Calculated properties

ZnGa2P4H4 (space group I-4) was studied in derived from a search for surface states (r²SCAN) (remark: may differ on a face or cut of like energy; a learned potential puts a cut that couldn't be used 0.05 J/m² lower), where its share of the crystal's semilocal gap that the face keeps equals 90 %.
Within derived from a search for surface states (r²SCAN), Ag₂Al₆AsP₃S₄ (space group Pmc2₁) is found to have a share of the crystal's semilocal gap that the face keeps of 98 %.
Within derived from a search for surface states (r²SCAN), ternary skutterudite Ge3Ir2S3 (space group R-3) (remark: may differ on a face or cut of like energy) is found to have a share of the crystal's semilocal gap that the face keeps of 47 %.
Be4ZrN4 (space group Cmcm) was studied in derived from a search for surface states (r²SCAN), where its share of the crystal's semilocal gap that the face keeps equals 99 %.
In₂AlP₃ (space group Cc) was studied in derived from a search for surface states (r²SCAN) (remark: may differ on a face or cut of like energy), where its share of the crystal's semilocal gap that the face keeps equals 85 %.
Ba₂(SO₄)₂·H₂O (space group P3₁) was studied in derived from a search for surface states (r²SCAN) (remark: may differ on a face or cut of like energy), where its share of the crystal's semilocal gap that the face keeps equals 92 %.
Within derived from a search for surface states (r²SCAN), Zn₂SnSiN₄ (space group Pmn2₁) is found to have a share of the crystal's semilocal gap that the face keeps of 92 %.
Be₄TeSe₃ (space group Pmn2₁) was studied in derived from a search for surface states (r²SCAN+rVV10) (remark: may differ on a face or cut of like energy), where its share of the crystal's semilocal gap that the face keeps equals 93 %.
Within derived from a search for surface states (r²SCAN), CaMg₂AsP (space group P3m1) is found to have a share of the crystal's semilocal gap that the face keeps of 100 %.
Within derived from a search for surface states (r²SCAN+rVV10), Mg₅Zn₂AlSbTe₇ (space group Pmm2) is found to have a share of the crystal's semilocal gap that the face keeps of 96 %.
Within derived from a search for surface states (r²SCAN), ZrTe₃O₈ (space group Ia3̄) (remark: may differ on a face or cut of like energy; a learned potential puts a cut that couldn't be used 0.10 J/m² lower; the crystal distorts in a learned potential) is found to have a share of the crystal's semilocal gap that the face keeps of 77 %.
Within derived from a search for surface states (r²SCAN), CdAl2Te4 (space group I-42m) (remark: may differ on a face or cut of like energy) is found to have a share of the crystal's semilocal gap that the face keeps of 96 %.
BaMg3Ga2Ge2O10Cl2 (space group P-1) was studied in derived from a search for surface states (r²SCAN), where its share of the crystal's semilocal gap that the face keeps equals 98 %.
CuAlTe2 (space group P21/c) was studied in derived from a search for surface states (r²SCAN+rVV10), where its share of the crystal's semilocal gap that the face keeps equals 93 %.
Within derived from a search for surface states (r²SCAN), InS (space group Pnnm) (remark: may differ on a face or cut of like energy) is found to have a share of the crystal's semilocal gap that the face keeps of 85 %.
AgCuMgSiTe₃Se (space group Pc) was studied in derived from a search for surface states (r²SCAN+rVV10), where its share of the crystal's semilocal gap that the face keeps equals 90 %.
Within derived from a search for surface states (r²SCAN), InAlP₂ (space group Pmn2₁) (remark: may differ on a face or cut of like energy) is found to have a share of the crystal's semilocal gap that the face keeps of 83 %.
Mg₂CdZn₂S₅ (space group P2₁) was studied in derived from a search for surface states (r²SCAN) (remark: may differ on a face or cut of like energy), where its share of the crystal's semilocal gap that the face keeps equals 100 %.
Within derived from a search for surface states (r²SCAN), BaMg2CdAl2Ge2O10F2 (space group C2) is found to have a share of the crystal's semilocal gap that the face keeps of 98 %.
BaAg₂GeS₄ (space group I4̄2m) was studied in derived from a search for surface states (r²SCAN) (remark: may differ on a face or cut of like energy), where its share of the crystal's semilocal gap that the face keeps equals 100 %.
Cu2BeSiSe2S2 (space group Pc) was studied in derived from a search for surface states (r²SCAN), where its share of the crystal's semilocal gap that the face keeps equals 100 %.
Within derived from a search for surface states (r²SCAN), SrMgC₄ (space group P4₂/nnm) (remark: may differ on a face or cut of like energy) is found to have a share of the crystal's semilocal gap that the face keeps of 80 %.
Within derived from a search for surface states (r²SCAN), CdRe₂O₈ (space group Pa3̄) is found to have a share of the crystal's semilocal gap that the face keeps of 86 %.
Ca₃MgCdO₅ (space group Cm) was studied in derived from a search for surface states (r²SCAN) (remark: may differ on a face or cut of like energy), where its share of the crystal's semilocal gap that the face keeps equals 91 %.